DFT results

According to GGA-PBE, a sheet of SbGaSe2Te (R3m) (2 layers) has a total density of states (TDOS) at E_F of 0.167 states/eV per atom.
At the GGA-PBE level, monoclinic AlAsB3N2P (Cm) shows a volume per atom of 15.4 Å3/atom.